1. NbTa2Hf2C5 (#139), neutral missing tantalum atom (V_Ta), 50-atom cell, chemical potentials of the pure elements: r2SCAN+SOC (remark: doubtful: it includes the strain energy of another functional's geometry) defect formation enthalpy ΔHf 4.53 eV